| crystal | symmetry | system | theory | result |
|---|---|---|---|---|
| HfS$_{2}$ | P$\bar{3}$m1, #164 | keeping the HfSe$_{2}$ lattice | PBE+D3(BJ) | shear modulus (Hill average) 18.11 GPa; Young's modulus (Hill average) 40.69 GPa; elastic constant C11 114.7 GPa; elastic constant C12 13.84 GPa; elastic constant C13 -2.32 GPa |
| MgZn$_{2}$O$_{3}$ | P3m1, #156 | - | PBE | shear modulus (Hill average) 42.87 GPa; Young's modulus (Hill average) 115.3 GPa; elastic constant C11 201.5 GPa; elastic constant C12 94.51 GPa; elastic constant C13 76.80 GPa |
| SnSSe | C2/m, #12 | - | PBE+D3(BJ) | shear modulus (Hill average) 21.03 GPa; Young's modulus (Hill average) 52.43 GPa |
| Hg4S3Se | P3m1 | - | Stillinger-Weber (force field) | shear modulus (Hill average) 22.69 GPa; Young's modulus (Hill average) 60.85 GPa; elastic constant C11 96.01 GPa; elastic constant C12 50.33 GPa; elastic constant C13 45.38 GPa; elastic constant C33 100.2 GPa |
| NaCaP | P$\bar{6}$2m, #189 | - | PET-OMAD-S+D3(BJ) (machine-learned potential) | shear modulus (Hill average) 36.70 GPa; Young's modulus (Hill average) 88.01 GPa; elastic constant C11 92.42 GPa; elastic constant C12 25.40 GPa; elastic constant C13 24.60 GPa; elastic constant C33 105.2 GPa |
| CdZnTe2 | P-4m2 | - | LDA | shear modulus (Hill average) 20.21 GPa; Young's modulus (Hill average) 53.58 GPa; elastic constant C11 82.57 GPa; elastic constant C12 27.43 GPa; elastic constant C13 43.06 GPa |
| CaSrGe$_{2}$O$_{6}$ | P4/mmm, #123 | - | PBE+D3(BJ) | shear modulus (Hill average) 118.7 GPa; Young's modulus (Hill average) 285.8 GPa; elastic constant C11 288.9 GPa; elastic constant C12 98.71 GPa; elastic constant C13 94.92 GPa; elastic constant C33 291.2 GPa |
| In2GaAlSe6 | R3 | - | SevenNet-l3i5 (machine-learned potential) | shear modulus (Hill average) 12.19 GPa; Young's modulus (Hill average) 34.25 GPa; elastic constant C11 88.21 GPa; elastic constant C12 56.97 GPa; elastic constant C13 39.52 GPa; elastic constant C33 92.25 GPa |